DFT results

2H-phase WS2 (P63/mmc) with 6.25% substitution of Sb for S (dopant density 2.3×10²¹ cm⁻³), non-SOC calculation, bulk layered phase, ordered array of charge-neutral dopants, undoped lattice constants from r2SCAN+rVV10 by TASK on r²SCAN+rVV10 geometries (remark: not checked against measurements; its carriers are neither clearly free nor bound) => CBM weight on Sb 2.9 %, minority-minus-majority spin splitting of the conduction band minimum (CBM) 0.028 eV